1. Ru(0001), with a quarter layer of O in hcp hollows (2×2), surface Ru atom (bonded to O and 9 Ru, and to C of the adsorbate; 1.1 Å below the adsorbate-free surface's top heavy atom) beside reacted CF2 (split into CF (on Ru) and F (on Ru)), coverage 0.99 per nm²: RPBE ΔSCF on r2SCAN+rVV10 geometries (remark: its lab check passed, but had no case like this; other products may be lower) core-level Ru 3d5/2 binding energy (from the Fermi level, calibrated to one measured line) 280.11 eV, core-level Ru 3d5/2 binding-energy shift (relative to the substrate's own line) 0.11 eV
2. aqueous species SiH(SiH3)(OH)–SiH3, starting species, no attack yet on the dash-marked bond: ωB97M-V/SMD//B3LYP-D4 Si-Si Wiberg bond order (bond to the leaving group) 0.96, intrinsic atomic orbital charge on the central Si 0.70 e, intrinsic atomic orbital charge on the leaving Si 0.35 e, HOMO energy -9.280 eV, LUMO energy (may be a diffuse state) 0.769 eV